Calculated properties

YSnSb2 (P4/mmm) was studied in DFT-PBEsol (remark: doubtful: the cell and its end members may not have kept one structure), where its mixing enthalpy with respect to Fm-3m SnSb and Fm-3m YSb equals 115.5 meV per atom.